KTlO (No. 12)
functional: HSE06 with spin-orbit coupling
HSE06 direct–fundamental gap difference including SOC: 0.64 eV
spin–orbit lowering of the HSE06 gap E$_{g}$: 0.02 eV

Tl3SbS4 (I-43m)
functional: HSE06 with spin-orbit coupling
HSE06 direct–fundamental gap difference including SOC: 0.03 eV
spin–orbit lowering of the HSE06 gap E$_{g}$: 0.36 eV

AgAuBr$_{2}$Cl$_{2}$ (No. 15)
functional: HSE06 with spin-orbit coupling
HSE06 direct–fundamental gap difference including SOC: 0.13 eV
spin–orbit lowering of the HSE06 gap E$_{g}$: -0.04 eV

B1 lanthanum mononitride
functional: HSE06 with spin-orbit coupling
HSE06 direct–fundamental gap difference including SOC: 0.00 eV
spin–orbit lowering of the HSE06 gap E$_{g}$: 0.13 eV

NaAu$_{3}$S$_{2}$ (No. 166)
functional: HSE06 with spin-orbit coupling
HSE06 direct–fundamental gap difference including SOC: 0.00 eV
spin–orbit lowering of the HSE06 gap E$_{g}$: 0.31 eV

HgMo$_{3}$Te$_{2}$Se$_{4}$ (No. 187)
functional: HSE06 with spin-orbit coupling
HSE06 direct–fundamental gap difference including SOC: 0.17 eV
spin–orbit lowering of the HSE06 gap E$_{g}$: 0.02 eV

Sn$_{2}$SiS$_{4}$ (No. 4)
functional: HSE06 with spin-orbit coupling
HSE06 direct–fundamental gap difference including SOC: 0.24 eV
spin–orbit lowering of the HSE06 gap E$_{g}$: 0.10 eV

AgNbSe2 (P63/mmc)
functional: HSE06 with spin-orbit coupling
HSE06 direct–fundamental gap difference including SOC: 0.55 eV
spin–orbit lowering of the HSE06 gap E$_{g}$: 0.01 eV

BiGeAsO$_{6}$ (No. 149)
functional: HSE06 with spin-orbit coupling
HSE06 direct–fundamental gap difference including SOC: 0.02 eV
spin–orbit lowering of the HSE06 gap E$_{g}$: 0.82 eV

Pd2Se2S (Cmc21)
functional: HSE06 with spin-orbit coupling
HSE06 direct–fundamental gap difference including SOC: 0.16 eV
spin–orbit lowering of the HSE06 gap E$_{g}$: 0.00 eV

KAg$_{2}$As (No. 139)
functional: HSE06 with spin-orbit coupling
HSE06 direct–fundamental gap difference including SOC: 0.53 eV
spin–orbit lowering of the HSE06 gap E$_{g}$: 0.01 eV

CuGaSi$_{2}$P$_{4}$ (No. 31)
functional: HSE06 with spin-orbit coupling
HSE06 direct–fundamental gap difference including SOC: 0.08 eV
spin–orbit lowering of the HSE06 gap E$_{g}$: 0.00 eV

GaGeSe (P-3m1)
functional: HSE06 with spin-orbit coupling
HSE06 direct–fundamental gap difference including SOC: 0.00 eV
spin–orbit lowering of the HSE06 gap E$_{g}$: 0.11 eV

antimonyl iodide (No. 129)
functional: HSE06 with spin-orbit coupling
HSE06 direct–fundamental gap difference including SOC: 0.13 eV
spin–orbit lowering of the HSE06 gap E$_{g}$: 0.16 eV

ordered HfSe$_{1.5}$S$_{1.5}$ (No. 6)
functional: HSE06 with spin-orbit coupling
HSE06 direct–fundamental gap difference including SOC: 0.18 eV
spin–orbit lowering of the HSE06 gap E$_{g}$: 0.05 eV

Hg$_{2}$GeSe$_{4}$ (No. 82)
functional: HSE06 with spin-orbit coupling
HSE06 direct–fundamental gap difference including SOC: 0.00 eV
spin–orbit lowering of the HSE06 gap E$_{g}$: 0.14 eV

Pd2HgP2S2 (P21/c)
functional: HSE06 with spin-orbit coupling
HSE06 direct–fundamental gap difference including SOC: 0.51 eV
spin–orbit lowering of the HSE06 gap E$_{g}$: -0.03 eV

Ag2SeI6 (C2/m)
functional: HSE06 with spin-orbit coupling
HSE06 direct–fundamental gap difference including SOC: 0.00 eV
spin–orbit lowering of the HSE06 gap E$_{g}$: 0.06 eV

NaAlTe$_{2}$ (No. 140)
functional: HSE06 with spin-orbit coupling
HSE06 direct–fundamental gap difference including SOC: 0.11 eV
spin–orbit lowering of the HSE06 gap E$_{g}$: 0.11 eV

GeCl (No. 194)
functional: HSE06 with spin-orbit coupling
HSE06 direct–fundamental gap difference including SOC: 0.00 eV
spin–orbit lowering of the HSE06 gap E$_{g}$: 0.09 eV

monoclinic Ag2PdI6 (#12)
functional: HSE06 with spin-orbit coupling
HSE06 direct–fundamental gap difference including SOC: 0.21 eV
spin–orbit lowering of the HSE06 gap E$_{g}$: 0.03 eV

KAg$_{3}$Se$_{2}$ (No. 12)
functional: HSE06 with spin-orbit coupling
HSE06 direct–fundamental gap difference including SOC: 0.04 eV
spin–orbit lowering of the HSE06 gap E$_{g}$: 0.01 eV

Pb$_{2}$GeS$_{4}$ (No. 4)
functional: HSE06 with spin-orbit coupling
HSE06 direct–fundamental gap difference including SOC: 0.21 eV
spin–orbit lowering of the HSE06 gap E$_{g}$: 0.38 eV

Cs3TaTe4 (I-43m)
functional: HSE06 with spin-orbit coupling
HSE06 direct–fundamental gap difference including SOC: 0.00 eV
spin–orbit lowering of the HSE06 gap E$_{g}$: 0.17 eV

CsK2P11 (R32)
functional: HSE06 with spin-orbit coupling
HSE06 direct–fundamental gap difference including SOC: 0.10 eV
spin–orbit lowering of the HSE06 gap E$_{g}$: 0.00 eV

ordered ZrI$_{1.5}$Cl$_{0.5}$ (No. 31)
functional: HSE06 with spin-orbit coupling
HSE06 direct–fundamental gap difference including SOC: 0.05 eV
spin–orbit lowering of the HSE06 gap E$_{g}$: 0.02 eV

CaAl2Si2-type BaCd$_{2}$As$_{2}$ (No. 164)
functional: HSE06 with spin-orbit coupling
HSE06 direct–fundamental gap difference including SOC: 0.00 eV
spin–orbit lowering of the HSE06 gap E$_{g}$: 0.11 eV

grumiplucite (Bi$_{2}$HgS$_{4}$) (No. 12)
functional: HSE06 with spin-orbit coupling
HSE06 direct–fundamental gap difference including SOC: 0.00 eV
spin–orbit lowering of the HSE06 gap E$_{g}$: 0.35 eV

Na$_{2}$NiAs$_{2}$ (No. 63)
functional: HSE06 with spin-orbit coupling
HSE06 direct–fundamental gap difference including SOC: 0.00 eV
spin–orbit lowering of the HSE06 gap E$_{g}$: -0.01 eV

CsAuP (No. 64)
functional: HSE06 with spin-orbit coupling
HSE06 direct–fundamental gap difference including SOC: 0.53 eV
spin–orbit lowering of the HSE06 gap E$_{g}$: 0.05 eV

InTeI (No. 58)
functional: HSE06 with spin-orbit coupling
HSE06 direct–fundamental gap difference including SOC: 0.00 eV
spin–orbit lowering of the HSE06 gap E$_{g}$: 0.29 eV

MgBe$_{2}$As$_{2}$ (No. 164)
functional: HSE06 with spin-orbit coupling
HSE06 direct–fundamental gap difference including SOC: 2.19 eV
spin–orbit lowering of the HSE06 gap E$_{g}$: 0.12 eV